First-principles data

crystal & space group & system & theory & remark & result \\
\hline
C10H8BCl2N2 & P-1 & at 1 GPa & rVV10 & doubtful: the cell isn't fully relaxed & computed lowest direct bandgap 0.197 eV \\
CsF6LuZn & P312 & - & PBEsol & without LO-TO splitting & maximum zone-center phonon frequency (no LO-TO splitting) 470 cm⁻¹ \\
Ca2ScNbO6 & Fm-3m & - & SCAN+rVV10 & - & electron band mass 0.60 m0 \\
Cd4MnPd5 & P4/mmm & - & SevenNet-l3i5 (machine-learned potential) & not the ground state & V/N 17.2 A^3/atom \\
AgInSeTe & P2/m & - & PET-MAD-S 1.6 (machine-learned potential) & - & Hill shear modulus 10.24 GPa; polycrystalline Young's modulus (Hill) 28.55 GPa; VRH Poisson's ratio 0.394; longitudinal sound velocity vl (polycrystalline) 2.911 km/s; S-wave velocity of the polycrystalline material 1.216 km/s; elastic-constant Debye temperature TD 138.7 K \\
n = 3 Ruddlesden–Popper O10Sr4Ti3 & - & at 6 GPa & PET-MAD-S 1.6 (machine-learned potential) & - & V/N 12.2 A^3/atom \\
BiCa2InS5 & Cmc21 & - & PBEsol & - & heat of formation -1.21 eV atom⁻¹ \\
Ni2Sc2Zn & Immm & -2.25% biaxial strain in the (010) plane & r²SCAN & - & distance from zinc to the furthest atom in its first coordination sphere 2.463 Å; strain perpendicular to the (010) plane 2.016 % \\
BaBiO6Rh & P312 & - & PBEsol+DMFT & - & maximum PM-phase persistent d-shell moment 1.255 Bohr magnetons; largest instantaneous d-shell magnetic moment 1.823 Bohr magnetons \\
anatase TiO2 & I41/amd & +1% biaxial strain in the (001) plane & PET-OMat-S (machine-learned potential) & - & strain energy 2.133 meV atom⁻¹; mean biaxial stress (tension positive) 2.883 GPa \\
BaBi2In4 & C2/m & - & r²SCAN & - & V/N 31.9 A^3/atom \\
Ti6TeS & Amm2 & Amm2 order with 0% unlike pairs & HSE06 & - & computed band gap Eg 0.00 eV \\
triiron boride & I-42m & - & HISS & - & computed band gap Eg 0.00 eV \\
MoPd2 & Immm & - & r2SCAN-L & - & V/N 15.1 A^3/atom \\
P4SrZn5 & P-3m1 & - & MACE-MPA-0 (machine-learned potential) & without LO-TO splitting & maximum zone-center phonon frequency (no LO-TO splitting) 272 cm⁻¹ \\
Cd6Se5Te & C2/m & at 2 GPa & HSE06 & - & computed band gap Eg 0.00 eV \\
Hf5Zn4Al & P4/mmm & - & HSE12s & - & V/N 18.3 A^3/atom \\
CrO2PSr & P4/mmm & at 4 GPa & PBEsol+DMFT & - & computed band gap Eg 0.00 eV \\
Ti2AuNiCu2In2 & P-4m2 & - & PBEsol & - & heat of formation -0.26 eV atom⁻¹ \\
Ni6SiTi & P4/mmm & - & HSE06 & - & heat of formation -0.41 eV atom⁻¹ \\
C12H12S4 & C2/m & at 4.5 GPa & r²SCAN & - & hole effective mass mh* harmonically averaged over directions 2.735 m0 \\
La2Pt3Ag3 & Amm2 & - & r²SCAN & - & heat of formation -0.61 eV atom⁻¹ \\
Hg2S5SeZn4 & P3m1 & - & PET-OMat-S (machine-learned potential) & - & heat of formation -0.55 eV atom⁻¹ \\
Bi2SSb2Te5 & R3m & -1% uniaxial strain along [11-20] & r2SCAN+D3(BJ) & - & hole effective mass mh* harmonically averaged over directions 0.326 m0; strain energy 0.578 meV atom⁻¹; uniaxial stress (tension positive) -0.570 GPa \\